First-principles data

formula  space group  system  method  remark  surface energy [J/m2]
BaSc2As2  I4/mmm  (100) surface, 4.4 Å film  r2SCAN  -  0.78
TaVCrC₂(11-20) surface  R3m  8.9 Å thick  WC  doubtful: it includes the strain energy of another functional's geometry  3.45